Computed values

r²SCAN with HSE06 band edges predicts that a phosphorus substitutional on silicon in 3C-CSi in F-43m (in the growth that favours it most, with chemical potentials relative to the elements of 0 eV for P and -0.59 eV for Si) (remark: not checked against measurements) has a formation energy with Fermi level at valence band top (charge +1) of -1.39 eV and a formation energy with Fermi level in mid gap of -0.28 eV.
r²SCAN with HSE06 band edges gives a chromium substitutional on strontium in cubic perovskite O3SrTi (in the growth that favours it most, with chemical potentials relative to the elements of 0 eV for Cr and -3.12 eV for Sr) (remark: not checked against measurements) a formation energy with Fermi level at valence band top (charge +4) of -4.67 eV, a formation energy with Fermi level at valence band top (charge +3) of -4.17 eV, a formation energy with Fermi level at valence band top (charge +2) of -2.77 eV, a formation energy with Fermi level at valence band top (charge +1) of -1.65 eV, a formation energy with Fermi level at valence band top (charge 0) of 1.48 eV and a formation energy with Fermi level in mid gap of 0.02 eV.
r²SCAN with HSE06 band edges gives a magnesium substitutional on zirconium in baddeleyite (O2Zr) (in the growth that favours it most, with chemical potentials relative to the elements of -4.85 eV for Mg and -9.04 eV for Zr) (remark: not checked against measurements) a formation energy with Fermi level at valence band top (charge 0) of 3.22 eV, a formation energy with Fermi level at valence band top (charge -2) of 5.73 eV and a formation energy with Fermi level in mid gap of 0.52 eV.
r²SCAN+rVV10 with HSE06 band edges + a hydrogenic model with r²SCAN's band mass predicts that a vanadium substitutional on tungsten in 2H-S2W in P63/mmc (in the growth that favours it most, with chemical potentials relative to the elements of -3.09 eV for V and -2.63 eV for W) (remark: not checked against measurements) has a formation energy with Fermi level at valence band top (charge 0) of 0.31 eV.